| crystal | system | theory | remark | result |
|---|---|---|---|---|
| GaN (0001) face covered with adsorbed hydrogen | neutral S atom on N's site, H-covered to 0.75 monolayer, 1.05 nm² periodic surface cell | RPBE//r2SCAN+rVV10 | r2SCAN+rVV10 missed its lab check; the polar slab has an unscreened field; the reference has a trapped carrier, so it depends on that one's depth | segregation energy from the sixth atomic layer to the second atomic layer (negative if favourable) -1.29 eV; segregation energy from the sixth atomic layer to the fourth atomic layer (negative if favourable) -0.43 eV |
| InF3(01-12) surface | ligand transfer F* + HI → I* + HF, which hands I to a top In atom (originally bonded to 6 F), surface area of 1.17 nm² per cell | ωB97M-V//r2SCAN+rVV10 | r2SCAN+rVV10 missed its lab check on barriers | activation barrier (from the adsorbed state) 0.27 eV; transition-state energy (relative to the separated reactants) -0.11 eV; reverse barrier (from the adsorbed products) 0.93 eV |